Computed values

clean (100) surface of TiN, reaction SiMe2(NMe2)2 → SiMe2(NMe2)* + NMe2* (dissociative adsorption), 1.16 nm² slab cell; r²SCAN+rVV10 (remark: crowded by its periodic images); Bader charge of the reacting Ti atom at the transition state 1.94 e; Bader charge of the reacting Si atom at the transition state 2.96 e
amorphous TiO2 with 4.1 OH per nm², reaction [C5H7O2]* + MoO2Cl2 → Cl* + [C5H7O2]MoO2Cl* at a full inhibitor layer of acetylacetone (enol) (bound by Hacac + OH* → C5H7O2* + H2O; 2.0 per nm²), less one molecule per cell,, 1.46 nm² cell; r²SCAN+rVV10 (remark: one patch of a glass that a learned potential made); Bader charge of the reacting Ti atom at the transition state 2.29 e; Bader charge of the reacting O atom at the transition state -1.22 e; Bader charge of the reacting Mo atom at the transition state 2.64 e; Bader charge of the reacting Cl atom at the transition state -0.65 e